Simulation summary

Compound, Symmetry, System, Functional, Electronic density of states near the Fermi level (within about 0.4 eV) [states/eV per atom]
TiCoSi, P31m, "Bi substituting for Si (next to 3 Co and 6 Ti), 1 in 9", DFT-LDA, 0.790